Computed values

In3S (space group R-3m); HSE06; density of states within about 0.2 eV of the Fermi level 0.276 states/eV per atom; mean Fermi velocity 9.972 10⁵ m/s